Simulation summary

At the DFT-PBEsol level, Sn5SiGe6 (space group #156) ((0001)-plane biaxial strain: -3%) shows a density of states N(E) averaged over approximately E_F ± 0.4 eV of 0.113 states/eV per atom, a strain energy of 21.36 meV per atom and a direction-averaged in-plane stress σ_ip (positive for tension) of -4.217 GPa.